Simulation summary

r²SCAN+rVV10//rev-vdW-DF2 gives scandium(III) chloride in R-3 (remark: not checked against measurements; has imaginary modes; counts from a magnetic state of an element, which rev-vdW-DF2 finds nonmagnetic) a harmonic free energy of formation at 200 °C (from solid Sc and Cl2 gas at 1 bar) of -2.212 eV/atom, a harmonic free energy of formation at 300 °C (from solid Sc and Cl2 gas at 1 bar) of -2.153 eV/atom and a harmonic free energy of formation at 400 °C (from solid Sc and Cl2 gas at 1 bar) of -2.096 eV/atom.
harmonic transition-state theory on rev-vdW-DF2 gives the CH2C(O)CHNCH* + O* → CH2C(O)CHNC* + OH* step on the (111) surface of Cu (remark: this method missed its lab check on barriers) a log10 of the forward rate constant in s⁻¹ (200 °C, per site at unit coverages) of 10.6, a log10 of the forward rate constant in s⁻¹ (300 °C, per site at unit coverages) of 11.0, a log10 of the forward rate constant in s⁻¹ (400 °C, per site at unit coverages) of 11.3 and a log10 of the backward rate constant in s⁻¹ (300 °C, per site at unit coverages) of 6.7.